Simulation summary

Crystal, Space group, System, Functional, Mean nearest-neighbour (NN) spacing [Å], Geometric slab thickness excluding atomic radii [Å], Minimum distance between any two atoms [Å]
Hf2Ru, P4/mmm, "(101) surface, 12.3 Å film", r2SCAN, 2.756, 10.92, 2.558
KNaPdS2, #36, "(010) surface plane, 22.0 Å thick", HSE06, 2.596, 21.11, 2.348
stannite Ag2CdGeSe4, I-42m, "(100) surface, 5.9 Å film", HSE06, 2.412, 5.841, 2.284
CaScPt2Ga2, #164, "(11-20) surface plane, 4.4 Å thick", r2SCAN, 2.644, 2.885, 2.574